Simulation summary

| crystal | space group | method | L* | CIELAB a* | b* value | colour coordinate C* (CIELAB) |
|---|---|---|---|---|---|---|
| V₄AlC₂As | P6̄m2, #187 | r2SCAN | 77 | -1 | 5 | 5 |
| Mg2RhIn | I-4m2 | r2SCAN | 78 | -1 | 1 | 1 |
| lanthanum nickel gold phosphide La₂Ni₄AuP₃ | P4̄m2, #115 | r2SCAN | 74 | -1 | 1 | 1 |
| SrGaSi | P63/mmc | r2SCAN | 67 | -5 | -9 | 10 |